Computed values

a-In-Ga-O (cation ratio In:Ga = 1:5), 18 O atoms (those within 4 Å of the defect) at an O vacancy with one H 3.0 Å away (charge -1; as H on metal; the missing O was bonded to 3 Ga; the metals nearest to the vacant site are Ga at 1.4 Å, Ga at 1.7 Å, Ga at 2.2 Å, Ga at 3.5 Å and Ga at 3.5 Å) / r2SCAN meta-GGA (remark: not checked against measurements; a learned potential made the glass; metals trap two of the electrons, and in HSE06 such forms are almost never as stable as charge +1; includes a lasting rearrangement of the glass; without the cell's charged background, about 0.2 eV higher per unit of positive charge) / mean initial-state chemical shift in O 1s binding energy with respect to the same sites in the defect-free host: 0.06 eV
amorphous phase of In-Ga-Zn-O with 1:4:1 cation stoichiometry, 14 O atoms (those within 4 Å of the defect) at an O vacancy holding one H (charge -1; as H on metal; the missing O was bonded to 2 Ga and 1 Zn; nearest metals Ga at 1.5 Å, Ga at 1.5 Å, Zn at 2.1 Å, Zn at 3.5 Å and Zn at 3.6 Å) / r2SCAN meta-GGA (remark: not checked against measurements; a learned potential made the glass; metals trap two of the electrons, and in HSE06 such forms are almost never as stable as charge +1; without the cell's charged background, about 0.2 eV higher per unit of positive charge) / mean initial-state chemical shift in O 1s binding energy with respect to the same sites in the defect-free host: -0.14 eV
a-In-Zn-O (cation ratio In:Zn = 2:1), 9 O atoms (those within 4 Å of the defect) at interstitial H (charge -1; as H on metal; nearest metals Zn at 1.9 Å, In at 2.0 Å, Zn at 2.1 Å, Zn at 2.8 Å and In at 3.3 Å) / r2SCAN meta-GGA (remark: not checked against measurements; a learned potential made the glass; usually not the lowest form at this charge; without the cell's charged background, about 0.2 eV higher per unit of positive charge) / mean initial-state chemical shift in O 1s binding energy with respect to the same sites in the defect-free host: -0.19 eV
amorphous In-Ga oxide (In:Ga = 3:1), 21 non-hydroxyl O atoms (those within 4 Å of the defect) at an O vacancy holding two H (charge +2; as one H on metal and a hydroxyl; the missing O was bonded to 2 In and 2 Ga; nearest metals Ga at 1.8 Å, In at 2.4 Å, Ga at 2.4 Å, In at 2.4 Å and Ga at 3.4 Å) / r2SCAN meta-GGA (remark: not checked against measurements; a learned potential made the glass; without the cell's charged background, about 0.2 eV higher per unit of positive charge) / mean initial-state chemical shift in O 1s binding energy with respect to the same sites in the defect-free host: 0.08 eV
amorphous Ga-Zn oxide (Ga:Zn = 1:1), 13 non-hydroxyl O atoms (those within 4 Å of the defect) at interstitial H (charge +1; as a hydroxyl; nearest metals Ga at 2.3 Å, Zn at 2.4 Å, Zn at 2.5 Å, Ga at 2.7 Å and Ga at 2.8 Å) / r2SCAN meta-GGA (remark: not checked against measurements; a learned potential made the glass; without the cell's charged background, about 0.2 eV higher per unit of positive charge) / mean initial-state chemical shift in O 1s binding energy with respect to the same sites in the defect-free host: 0.19 eV
amorphous phase of In-Ga-Zn-O with 1:3:6 cation stoichiometry, 12 non-hydroxyl O atoms (those within 4 Å of the defect) at interstitial H (charge -1; as a hydroxyl; nearest metals Zn at 2.5 Å, Zn at 2.6 Å, In at 2.7 Å, In at 2.8 Å and In at 3.1 Å) / r2SCAN meta-GGA (remark: not checked against measurements; a learned potential made the glass; metals trap two of the electrons, and in HSE06 such forms are almost never as stable as charge +1; without the cell's charged background, about 0.2 eV higher per unit of positive charge) / mean initial-state chemical shift in O 1s binding energy with respect to the same sites in the defect-free host: 0.12 eV
Ga<sub>2</sub>O<sub>3</sub> in the amorphous state, 14 O atoms (those within 4 Å of the defect) at an O vacancy holding one H (charge +1; as H on metal; the missing O was bonded to 3 Ga; nearest metals Ga at 1.7 Å, Ga at 1.9 Å, Ga at 2.8 Å, Ga at 2.9 Å and Ga at 3.2 Å) / r2SCAN meta-GGA (remark: not checked against measurements; a learned potential made the glass; without the cell's charged background, about 0.2 eV higher per unit of positive charge) / mean initial-state chemical shift in O 1s binding energy with respect to the same sites in the defect-free host: 0.16 eV
a-In-Zn-O (cation ratio In:Zn = 1:5), 10 non-hydroxyl O atoms (those within 4 Å of the defect) at interstitial H (charge +1; as a hydroxyl; nearest metals Zn at 2.4 Å, Zn at 2.6 Å, Zn at 2.6 Å, Zn at 2.8 Å and Zn at 2.9 Å) / r2SCAN meta-GGA (remark: not checked against measurements; a learned potential made the glass; includes a lasting rearrangement of the glass; without the cell's charged background, about 0.2 eV higher per unit of positive charge) / mean initial-state chemical shift in O 1s binding energy with respect to the same sites in the defect-free host: -0.10 eV
amorphous In-Ga-Zn oxide (In:Ga:Zn = 2:3:1), 11 O atoms (those within 4 Å of the defect) at an O vacancy (charge +2; the missing O was bonded to 2 In and 2 Ga; nearest metals Ga at 2.1 Å, In at 2.3 Å, Ga at 2.4 Å, In at 2.7 Å and Ga at 3.3 Å) / r2SCAN meta-GGA (remark: not checked against measurements; a learned potential made the glass; without the cell's charged background, about 0.2 eV higher per unit of positive charge) / mean initial-state chemical shift in O 1s binding energy with respect to the same sites in the defect-free host: 0.36 eV
a-In-Zn-O (cation ratio In:Zn = 1:3), 9 non-hydroxyl O atoms (those within 4 Å of the defect) at interstitial H (charge -1; as a hydroxyl; nearest metals In at 2.5 Å, Zn at 2.5 Å, Zn at 2.6 Å, Zn at 2.6 Å and Zn at 2.7 Å) / r2SCAN meta-GGA (remark: not checked against measurements; a learned potential made the glass; it may ionize in a larger cell; metals trap two of the electrons, and in HSE06 such forms are almost never as stable as charge +1; includes a lasting rearrangement of the glass; without the cell's charged background, about 0.2 eV higher per unit of positive charge) / mean initial-state chemical shift in O 1s binding energy with respect to the same sites in the defect-free host: -0.10 eV
amorphous In-Ga-Zn oxide (In:Ga:Zn = 1:1:4), 11 non-hydroxyl O atoms (those within 4 Å of the defect) at interstitial H (charge -1; as a hydroxyl; nearest metals Zn at 2.3 Å, Zn at 2.7 Å, Zn at 2.7 Å, Ga at 2.8 Å and In at 2.8 Å) / r2SCAN meta-GGA (remark: not checked against measurements; a learned potential made the glass; metals trap two of the electrons, and in HSE06 such forms are almost never as stable as charge +1; includes a lasting rearrangement of the glass; without the cell's charged background, about 0.2 eV higher per unit of positive charge) / mean initial-state chemical shift in O 1s binding energy with respect to the same sites in the defect-free host: 0.11 eV
a-In-Zn-O (cation ratio In:Zn = 5:1), 13 O atoms (those within 4 Å of the defect) at an O vacancy (charge +2; the missing O was bonded to 4 In; nearest metals In at 2.3 Å, In at 2.7 Å, In at 2.7 Å, In at 2.9 Å and In at 3.5 Å) / r2SCAN meta-GGA (remark: not checked against measurements; a learned potential made the glass; includes a lasting rearrangement of the glass; without the cell's charged background, about 0.2 eV higher per unit of positive charge) / mean initial-state chemical shift in O 1s binding energy with respect to the same sites in the defect-free host: 0.00 eV
a-In-Ga-O (cation ratio In:Ga = 1:2), 20 O atoms (those within 4 Å of the defect) at an O vacancy with one H 3.4 Å away (charge +1; as H on metal; the missing O was bonded to 1 In and 3 Ga; the metals nearest to the vacant site are Ga at 1.8 Å, Ga at 2.0 Å, Ga at 2.2 Å, In at 2.7 Å and Ga at 3.3 Å) / r2SCAN meta-GGA (remark: not checked against measurements; a learned potential made the glass; without the cell's charged background, about 0.2 eV higher per unit of positive charge) / mean initial-state chemical shift in O 1s binding energy with respect to the same sites in the defect-free host: 0.06 eV